- cubic boron nitride, nearest-neighbor H_i–S_N pair, net charge +1, electron spin 1/2, roughly Cs local symmetry: PBEsol on HSE06 geometries (remark: this charge is never the stable one) combined contribution of all boron atoms to the net spin magnetisation 0.55 electrons, combined contribution of all hydrogen atoms to the net spin magnetisation 0.12 electrons, combined contribution of all nitrogen atoms to the net spin magnetisation 0.28 electrons, combined contribution of all sulfur atoms to the net spin magnetisation 0.04 electrons